Simulation summary

According to MACE-MPA-0 (machine-learned potential), tetragonal Rh5Ni in P4/mmm (+2% strain along [001], no Poisson relaxation) has a strain energy Es of 6.170 meV per atom and an axial stress under uniaxial loading (tensile positive) of 7.041 GPa.